Calculated properties

PBEsol ΔSCF on r2SCAN geometries run on diamond cubic silicon, fluorine interstitial complexed with an oxygen interstitial, charge +1, atom: Si with 1 O at 1.61 Å, 1 F at 1.72 Å and 2 Si at 2.30 Å, 1.6 Å from the defect (remark: such values missed their lab check; one k-point can split like atoms by about 0.3 eV; the frozen core may make Si's shifts 10 to 20% too large) finished: core-level Si 2p binding-energy shift (relative to the perfect crystal) = 2.03 eV
PBEsol ΔSCF on HSE06 geometries run on SiO2 on Si(001), Si atom (bonded to 2 O at 1.65 to 1.66 Å and 2 Si at 2.34 to 2.35 Å; 0.6 Å into the Si from the interface) in a stack (remark: atoms' shifts narrowly missed their lab check; one small model of the interface; the frozen core made Si's shifts 12% too large in test molecules) finished: core-level Si 2p binding-energy shift (relative to the mean line inside the Si) = 1.74 eV, initial-state part of the Si 2p shift (relative to the mean line inside the Si) = 1.08 eV, final-state (screening) part of the Si 2p shift (relative to the mean line inside the Si) = 0.66 eV